First-principles data

With HSE12, we obtain for Ti2Pt3Se10 in C2/m a computed direct gap Eg,dir of 0.772 eV.
Calculations on a neutral Te antisite on the Pd site (Te_Pd) (next to 2 Sb and 4 Te) in trigonal Pd₂SbTe₃ in P3̄, no. 147 (36-atom simulation cell) with r²SCAN yield an electronic DOS in a window of about ±0.4 eV centered on the Fermi energy of 0.464 states/eV per atom.
Calculations on rhombohedral potassium manganese rhenium fluoride (K₂MnReF₁₂) in R3̄m, no. 166 with SevenNet-0 (machine-learned potential) yield a B0 of 20 GPa.
Calculations on Rh replacing Ge (Rh_Ge) in monoclinic Ge₂N₂O in Cm, no. 8 (site fraction 1/12) with r²SCAN yield a cell length a of 5.775 Å, a b-axis length of 9.420 Å, a lattice constant c of 5.124 Å, a ⟨dNN⟩ (dopant site, 4-fold coordination) of 1.935 Å and a relative change in volume per atom of 0.932 %.
With r²SCAN, we obtain for hexagonal intermetallic Ru₃Co(0001) in P6₃/mmc, no. 194 (film 8.3 angstroms in thickness) an electronic DOS in a window of about ±0.2 eV centered on the Fermi energy of 1.093 states/eV per atom.
With GGA-PBEsol, we obtain for Pd replacing Pt (Pd_Pt) (next to 8 Al and 2 Cu) in tetragonal intermetallic RhPt₂CuAl₈ in P422, no. 89 (site fraction 1/4) a substitution energy E_sub of 0.52 eV.
With vdW-DF2, we obtain for Bi replacing Se (Bi_Se) in rhombohedral Te₂Se in R3m, no. 160 (site fraction 1/16) (remark: doubtful: it includes the strain energy of another functional's geometry) a substitution energy E_sub of 0.56 eV.
Calculations on a neutral vacant Pt site (Va_Pt) (site 2 of 2) in trigonal zirconium platinum selenide (Zr₂Pt₃Se₁₀) in P3̄m1, no. 164 (45-atom simulation cell) with HSE12s yield an electronic DOS in a window of about ±0.4 eV centered on the Fermi energy of 0.108 states/eV per atom.
With PET-OMat-S (machine-learned potential), we obtain for tetragonal Li₂ZnSiS₄ in I4̄, no. 82 a heat of formation of -1.03 eV atom⁻¹.
With rVV10, we obtain for Br replacing S (Br_S) (site 8 of 10) in trigonal ordered Hf₀.₄Zr₀.₂Ti₀.₄S₂ in P3m1, no. 156 (site fraction 1/30) a substitution energy E_sub of 0.27 eV.
With HSE, we obtain for a (101̄1)-oriented surface of hexagonal lithium cobalt germanide (LiCo₆Ge₆) in P6/mmm, no. 191 (film 7.5 angstroms in thickness) an electronic DOS in a window of about ±0.2 eV centered on the Fermi energy of 0.359 states/eV per atom.
With r2SCAN+rVV10, we obtain for Al substituting for Ga in Hf4AuGaN2 in P-6m2 (1 in 4) a substitution energy E_sub of 0.28 eV.